- Ga diffusion along the Σ11 (113)[1-10] symmetric tilt grain boundary in fcc Ir: PBEsol (remark: the same calculation in r2SCAN missed its lab check) relative stability of substitutional Ga (energy above the lowest-energy Ga state there) 0.00 eV, energy of substitutional Ga paired with an Ir-site vacancy, relative to the lowest-energy Ga state there 1.36 eV